First-principles data

## orthorhombic Cu2SBr2 [Pmmm]
PBEsol+D3 results
density of states within about 0.2 eV of the Fermi level: 0.917 states/eV per atom

## rock-salt ZrN [Fm-3m]
DFT (r2SCAN) results
density of states within about 0.2 eV of the Fermi level: 0.326 states/eV per atom
mean Fermi velocity: 10.41 10⁵ m/s

## orthorhombic RuNiAl2 [Pmn21]
DFT (PBEsol) results
density of states within about 0.2 eV of the Fermi level: 0.599 states/eV per atom

## tetragonal Zr2W3N5 [I4/mmm]
DFT (PBEsol) results
density of states within about 0.2 eV of the Fermi level: 0.550 states/eV per atom

## cubic ordered Cd0.5Mg0.5 [Pm-3m]
DFT (PBE) results
density of states within about 0.2 eV of the Fermi level: 0.350 states/eV per atom
mean Fermi velocity: 13.05 10⁵ m/s

## MgCNi3 [Pm-3m], +1.6% uniaxial strain along [001]
LAK results
density of states within about 0.2 eV of the Fermi level: 0.875 states/eV per atom

## TlCrS2 [R3m]
revPBE results
density of states within about 0.2 eV of the Fermi level: 0.367 states/eV per atom
mean Fermi velocity: 2.585 10⁵ m/s
spin polarisation near the Fermi level: 52.96 %
largest spin moment on one atom: 2.666 μB

## B4N3As [Pmm2], on the lattice of B4N3P
DFT (r2SCAN) results
density of states within about 0.2 eV of the Fermi level: 0.030 states/eV per atom

## CoSe [P63/mmc]
DFT (PBEsol) results
density of states within about 0.2 eV of the Fermi level: 0.902 states/eV per atom
mean Fermi velocity: 3.191 10⁵ m/s

## hexagonal ZnGeN2 (zinc germanium dinitride) [P-6m2], at the lattice parameters of ZnSiN2
r²SCAN+rVV10 results
density of states within about 0.2 eV of the Fermi level: 0.345 states/eV per atom
mean Fermi velocity: 3.318 10⁵ m/s

## trigonal TiMoN2 [P-3m1]
LDA (VWN) results
density of states within about 0.2 eV of the Fermi level: 0.288 states/eV per atom
mean Fermi velocity: 3.485 10⁵ m/s

## beta′-MgAg
DFT-LDA results
density of states within about 0.2 eV of the Fermi level: 0.269 states/eV per atom
mean Fermi velocity: 13.02 10⁵ m/s
Drude plasma energy (mean over directions): 8.738 eV
resistivity times mean free path, ρλ (mean over directions): 8.860 10⁻¹⁶ Ω m²